Computed values

## cubic La3YN4 (#221)
DFT-PBEsol results
remark: doubtful: the cell and its end members may not have kept one structure
excess enthalpy over a mechanical mixture of Fm-3m LaN and Fm-3m YN: 60.35 meV per atom

## cubic LaY3N4 (#221)
B3LYP results
remark: doubtful: it includes the strain energy of another functional's geometry
excess enthalpy over a mechanical mixture of Fm-3m LaN and Fm-3m YN: 77.68 meV per atom